DFT results

| compound | symmetry | case | functional | remark | ¹⁷O isotropic hyperfine coupling constant [MHz] | axial component of the ¹⁷O hyperfine tensor, (A∥ − A_iso)/2 [MHz] | ¹⁷O quadrupolar coupling constant CQ [MHz] | η_EFG | atomic spin population (Voronoi partitioning) [electrons] | local s-channel spin population (PAW-sphere projection) [electrons] |
|---|---|---|---|---|---|---|---|---|---|---|
| monoclinic HfO2 | P21/c | Al on Hf's site next to Sn on Hf's site, charge 0, spin 1/2, about C1 symmetry, nucleus: O with 1 Al at 2.11 Å, 1 Hf at 2.28 Å and 1 Sn at 2.28 Å, with the most spin | HSE06 | a lower, rearranged state exists | -49.1 | -129 | -14.2 | 0.20 | 0.885 | 0.013 |